Q: What does r²SCAN molecular dynamics give for one impact of a neutral 25 eV Ar atom on initially adsorbate-free p(2×2) asymmetric-dimer Si(100) slab with Cl added at an areal density of 10.2 nm⁻² (incidence along the surface normal, impact parameter 1.95 Å with respect to Cl at 1.1 Å depth and 1.75 Å with respect to Si at 4.3 Å depth, surface temperature 0 K, depth counted downward from the top host atom) (remark: one trajectory, not a mean)?
A: The ΔE_pot(t = 1.2 fs) is -0.03 eV, the ΔE_pot(t = 7.1 fs) is 0.04 eV, the ΔE_pot(t = 13 fs) is 0.59 eV, the ΔE_pot(t = 19.1 fs) is 2.53 eV, the ΔE_pot(t = 25.5 fs) is 5.04 eV and the ΔE_pot(t = 32.4 fs) is 4.32 eV.